- α-Ga2O3, nitrogen incorporated on the oxygen sublattice (N(O)), charge state +5, off-site N (interstitial–vacancy-like), free-carrier scattering neglected, defect concentration 1×10²⁰ cm⁻³: HSE06 (partly with r²SCAN force constants) + T-matrix and Boltzmann transport (remark: the same calculation in r2SCAN missed its lab check on dopants that give free carriers; the defect's scattering is probably a little low) mean phonon scattering rate at 1.5 THz due solely to defect-induced IFC changes 26 ns⁻¹, mean phonon scattering rate at 2 THz due solely to defect-induced IFC changes 100 ns⁻¹, mean phonon scattering rate at 3 THz due solely to defect-induced IFC changes 430 ns⁻¹, mean phonon scattering rate at 4 THz due solely to defect-induced IFC changes 270 ns⁻¹, mean phonon scattering rate at 6 THz due solely to defect-induced IFC changes 270 ns⁻¹, mean phonon scattering rate at 8 THz due solely to defect-induced IFC changes 290 ns⁻¹